Computed values

Crystal	Space group	System	Functional	Remark	Result
Ti2CSn MAX phase	-	with +1.6% equibiaxial strain parallel to (0001) in the ordered crystal's frame	optB88-vdW	-	density of states within about 0.4 eV of the Fermi energy 0.513 states/eV per atom
rhombohedral strontium calcium iridium oxide (SrCaIr3O8)	R3m	N replacing O (site 3 of 4), 1 out of 16	DFT-PBEsol	-	density of states within about 0.4 eV of the Fermi energy 0.462 states/eV per atom
hexagonal silver arsenide (Ag3As)	P6_3cm	neutral Ag-site vacancy (site 3 of 4), 24 atoms/cell	DFT-PBEsol	-	density of states within about 0.4 eV of the Fermi energy 0.235 states/eV per atom
orthorhombic iron nickel boride (FeNiB2)	Amm2	neutral B-site vacancy (site 1 of 2), 24 atoms/cell	DFT-PBEsol	-	density of states within about 0.4 eV of the Fermi energy 0.474 states/eV per atom; near-E_F spin polarization -10.12 %; total magnetic moment per cell 4.006 μB; highest spin moment of any atom 0.715 μB
rhombohedral platinum telluride (PtTe)	R-3m	Sb replacing Te, 25% Sb-doped	DFT-PBE	-	density of states within about 0.4 eV of the Fermi energy 0.490 states/eV per atom
orthorhombic Ti-Mo compound TiMo	Cmmm	neutral Mo-site vacancy, 32 atoms/cell	DFT (LDA)	-	density of states within about 0.4 eV of the Fermi energy 1.136 states/eV per atom
NbSSe	P-3m1	P substituting for Se, 1 in 8	optB86b-vdW	-	density of states within about 0.4 eV of the Fermi energy 0.696 states/eV per atom
trigonal VWS3Se	P3m1	Cl replacing Se, 11.1% Cl-doped	PBE+D3(BJ)	-	density of states within about 0.4 eV of the Fermi energy 0.291 states/eV per atom; near-E_F spin polarization -23.07 %; total magnetic moment per cell 6.268 μB; highest spin moment of any atom 0.584 μB
orthorhombic ordered W0.5Mo0.5N	Pmm2	neutral W-site vacancy, 32 atoms/cell	DFT-r2SCAN	-	density of states within about 0.4 eV of the Fermi energy 0.447 states/eV per atom
gamma-CuTi	P4/nmm	-	DFT-PBE	-	density of states within about 0.4 eV of the Fermi energy 0.621 states/eV per atom
rhombohedral Ti3Hf2CN4	R3m	S replacing N (site 1 of 4), 6.25% S-doped	DFT-PBEsol	doubtful: the k-mesh, or the interpolation on it, may be too coarse	density of states within about 0.4 eV of the Fermi energy 0.330 states/eV per atom
tetragonal Au-Ag-In compound AuAg9In2	P4/mmm	Cd replacing In, 1 out of 4	AM05	doubtful	density of states within about 0.4 eV of the Fermi energy 0.269 states/eV per atom